Zr$_{4}$Fe$_{4}$AlGa (No. 12) was studied in rev-vdW-DF2 (remark: doubtful: it includes the strain energy of another functional's geometry), where its energy of mixing from Zr2Fe2Al and Zr2Fe2Ga in the Immm structure equals -0.228 meV/atom.
Within DFT-PBEsol, BaHfN2 (P4/nmm) is found to have a formation energy of -1.51 eV/atom.
SrYAg2 (P4/mmm) was studied in PET-OMAD-S (machine-learned potential), where its lowest optical phonon at the zone centre (negative if imaginary) equals 68.47 cm⁻¹.
BeCdSeTe (No. 25) (+1.5% biaxial strain in (100), no Poisson relaxation) was studied in DFT-HSE06, where its calculated smallest direct gap equals 1.648 eV, its energy relative to the unstrained cell equals 4.682 meV/atom and its mean in-plane stress, positive in tension equals 1.919 GPa.